We ran harmonic transition-state theory on r2SCAN+rVV10//rev-vdW-DF2 on the surface reaction HCOOH_ads → CHOH_ads + O_ads on Mo(110) with 3.6 × 10¹⁴ cm⁻² of preadsorbed PF₃ (A = 1.12 nm²) (remark: the same calculation in rev-vdW-DF2 missed its lab check on clean surfaces' barriers; any barrier to entering the layer is left out) and found that its log10 of the reaction probability per collision from the gas (300 °C, if the layer doesn't block it) is 0.0.

When a Cl atom (bonded to Cl) of intact adsorbed Cl2 on hydroxylated m-HfO₂(001) at a bridging OH coverage of 7.6 nm⁻² (θ = 0.95 nm⁻²) is calculated with PBEsol ΔSCF on r2SCAN+rVV10 geometries (remark: its lab check passed, but had no case like this; less sure, as electrons probably drifted into a level that the hole pulls down), the core-level Cl 2p3/2 binding energy (from the vacuum level of the adsorbate-free surface, calibrated to one measured line) is 204.54 eV.